Simulation summary

Compound; Space group; Functional; Remark; Polycrystalline longitudinal sound velocity [km s⁻¹]; Polycrystalline shear wave velocity [km s⁻¹]; ΘD (elastic) [K]; measured
Y2ScCu3O6; C2/m; DFT (PBEsol); doubtful: it relaxed to a cell whose proportions differ from the given one's by over 8%; 6.115; 2.795; 387.5; -
MgYPdGa; F-43m; PET-MAD-S 1.6 (machine-learned potential); -; 4.095; 1.875; 234.0; -
LiScAgAl; F-43m; DFT-LDA; -; 5.874; 3.459; 453.7; -
HgTe; F-43m; DFT (r2SCAN); -; 2.754; 1.331; 135.4; longitudinal speed of sound 2.76 km/s (298 K), Debye temperature 141 K (sphalerite)
Ni5PtB6; Cm; DFT (PBEsol); -; 6.109; 3.047; 488.1; -
GaAl5P3As3; Pmm2; DFT (PBEsol); -; 6.397; 3.599; 428.0; -
GaAl4As5; I-4m2; DFT (PBEsol); -; 5.592; 3.165; 369.1; -
NaSrCdBi; F-43m; vdW-DF2; -; 2.556; 1.303; 134.2; -
Mn5Ga; Cmmm; DFT (PBEsol); -; 6.481; 3.440; 512.9; -
K2LiSb; R3m; DFT (PBEsol); doubtful: two programs disagree under PBEsol; 2.994; 1.808; 187.0; -
Ca3Hf2ZrSb6; Cm; DFT (PBEsol); -; 3.774; 1.978; 218.5; -
LiZrIrGe; F-43m; PET-MAD-S 1.6 (machine-learned potential); -; 4.758; 2.363; 316.9; -
FrCsAgTlCl6; F-43m; PET-MAD-S 1.6 (machine-learned potential); -; 3.371; 1.780; 191.5; -
Y3Zn2; Cmmm; DFT (PBEsol); -; 3.777; 1.905; 219.2; -
Rh6Cu3Sn2Si; Immm; DFT (PBEsol); -; 5.399; 2.612; 365.3; -
Sn4SiGe5; Cm; SevenNet-0 (machine-learned potential); -; 3.548; 1.640; 180.8; -